Simulation summary

- In4Al2AsSb5 in P3m1, -2% biaxial strain in the (0001) plane: DFT-PBEsol volume 30.8 Å³/atom
- orthorhombic ordered In0.75Ga0.25P0.75As0.25 in Amm2: DFT-PBEsol volume 24.7 Å³/atom
- rhombohedral HfSi5C6 in R3: DFT-PBEsol (remark: without LO-TO splitting) highest zone-center phonon frequency 876 cm-1
- cubic Rb2BiIO6 in Fm-3m: PBEsol+D3(BJ) (remark: doubtful: it includes the strain energy of another functional's geometry) formation energy -1.14 eV/atom
- tetragonal Al4NPAs2 in P-42m, -2% biaxial strain in the (001) plane: DFT-PBEsol (remark: without LO-TO splitting) highest zone-center phonon frequency 522 cm-1
- rhombohedral Al4BSb5 in R3m: PET-MAD-S 1.6 (machine-learned potential) elastic constant C44 29.76 GPa, Poisson's ratio (Hill average) 0.257, Vickers hardness (empirical estimate) 4.852 GPa, longitudinal speed of sound in a polycrystal 4.704 km/s, transverse speed of sound in a polycrystal 2.692 km/s, elastic Debye temperature 295.9 K
- SrCaSn2TeS3 in Pm: DFT-PBEsol (remark: doubtful) long-wavelength refractive index (mean over directions) 2.991
- orthorhombic TiRh5 in Cmmm, -2% uniaxial strain along [001]: DFT-r2SCAN (remark: without LO-TO splitting) highest zone-center phonon frequency 258 cm-1
- W2IrNi in P4/mmm: revTPSS volume 13.8 Å³/atom
- orthorhombic W2Re in Cmmm: MACE-MPA-0 (machine-learned potential) bulk modulus 352 GPa
- Ga4InSb5 in Imm2: DFT (LDA) (remark: without LO-TO splitting) highest zone-center phonon frequency 225 cm-1
- Cs2TeF4Br2 in I4/mmm: DFT-PBEsol shear modulus (Hill average) 3.18 GPa, Young's modulus (Hill average) 8.78 GPa, elastic constant C11 20.38 GPa, elastic constant C12 7.23 GPa, elastic constant C13 9.47 GPa, elastic constant C33 18.44 GPa
- orthorhombic Hf3GeO8 in Pmmm: SevenNet-0 (machine-learned potential) formation energy -3.04 eV/atom
- tetragonal Ba2HfS2Te2 in I4/mmm: MGGAC mean electron effective mass 0.31 m_e
- tetragonal Na3VO8 in I-42m: DFT-r2SCAN calculated band gap 1.46 eV
- Au2HfCl2Br4 in C2/m, on the lattice of Tl2HfCl2Br4: DFT-r2SCAN lowest optical phonon at the zone centre (negative if imaginary) -75.49 cm⁻¹, mean electronic relative permittivity 4.474, long-wavelength refractive index (mean over directions) 2.115
- cubic W3Ir in Pm-3n: PET-OMAD-S (machine-learned potential) shear modulus (Hill average) 112.8 GPa, Young's modulus (Hill average) 302.8 GPa, elastic constant C11 582.2 GPa, elastic constant C12 186.7 GPa, elastic constant C44 76.07 GPa, Poisson's ratio (Hill average) 0.342
- ZnSiN2 in P3m1, at 6 GPa: DFT-PBEsol volume 10.1 Å³/atom
- orthorhombic ordered Zn0.4Cd0.6Se0.4Te0.6 in Imm2, at 2 GPa: DFT-PBEsol volume 28.1 Å³/atom
- monoclinic Ba2CaSiO in C2/m: DFT-r2SCAN calculated band gap 0.00 eV
- rhombohedral OsRu3Se8 in R-3: PET-OMAD-S (machine-learned potential) bulk modulus 148 GPa
- Au2InSn in Pm: DFT-HSE06 (remark: doubtful: it includes the strain energy of another functional's geometry) formation energy -0.16 eV/atom
- rhombohedral ordered SnS0.25Se0.25Te0.5 in R3m, +3.6% biaxial strain in the (11-20) plane, other dimensions held: DFT-PBEsol mean in-plane stress, positive in tension 2.666 GPa
- rhombohedral B5P3Sb2 in R3m, +1% biaxial strain in the (0001) plane: DFT-r2SCAN energy relative to the unstrained cell 3.004 meV/atom, mean in-plane stress, positive in tension 3.320 GPa
- SrSeS in Cmcm: vdW-DF3-opt1 calculated smallest direct gap 0.565 eV
- orthorhombic In5GaP4Sb2 in C222, +1% uniaxial strain along [010]: DFT-PBEsol (remark: without LO-TO splitting) highest zone-center phonon frequency 320 cm-1
- tetragonal BeO in P4_2/mnm: DFT-PBEsol static dielectric constant 6.9; vs experiment: BeO (P63mc): static permittivity 6.6 (microwave)
- trigonal ZnZr in P-3m1, on the lattice of MgZr: DFT-HSE06 density of states within about 0.2 eV of the Fermi level 0.533 states/eV per atom, mean Fermi velocity 3.876 10⁵ m/s
- Mo2RuAl3 in P63/mmc, on the lattice of Nb2RuAl3: DFT-HSE06 calculated band gap 0.00 eV
- LiNbO3-type ZnGeO3: RPA@r2SCAN formation energy -1.77 eV/atom
- stannite Cu2ZnSiSe4: DFT-r2SCAN lowest optical phonon at the zone centre (negative if imaginary) 64.47 cm⁻¹
- TeSe2 in C2: DFT (LDA) (remark: doubtful: it includes the strain energy of another functional's geometry) formation energy 0.01 eV/atom